[Hf(C₆H₄O₂)(OH)₂(H₂O)₂] species in an aqueous medium, distorted octahedral, singlet, ligand bound by 2 phenolic O; ligand, in any protonation state: catecholate
functional: B3LYP-D4/C-PCM with no outer waters
shortest bond length from Hf to the ligand's phenolic O: 2.082 Å
longest bond length from Hf to the ligand's phenolic O: 2.112 Å
shortest hafnium–hydroxide bond length: 2.004 Å
maximum Hf–O bond length to a hydroxide ligand: 2.009 Å
minimum Hf–O(H2O) bond distance: 2.273 Å
longest Hf–water bond distance: 2.315 Å